Calculated properties

The reaction In(OiPr)2* + F* → In vacancy + InF(OiPr)2(g) at a top In atom (originally bonded to 6 F) on InF3(01-12) (1.17 nm² cell) was studied in r2SCAN+rVV10 (remark: not checked against measurements; a state may be metastable), where its E_des of the etch product equals 5.32 eV.
Se incorporated on the O sublattice in antiferroelectric lead zirconate (on the 4f site with 2 Zr neighbours at a mean 2.05 Å) was studied in r2SCAN with HSE06 band edges (remark: a lower state may be missing; a further charge may be stable), where its upper limit of the stable charge-state range equals 6 e.